Calculated properties

| crystal | system | theory | remark | spin-spin dipolar zero-field splitting parameter D [MHz] | spin-spin ZFS parameter abs(E_SS) [MHz] |
|---|---|---|---|---|---|
| 4H-SiC | Si vacancy complexed with P at the Si position, 4H polytype, charge 0, spin 3/2, on the hexagonal site of Si and the quasi-cubic site of Si, about Cs symmetry | PBEsol on HSE06 geometries | such values missed their lab check; not corrected for spin contamination; values under 150 MHz may be the supercell's | 342 | 1 |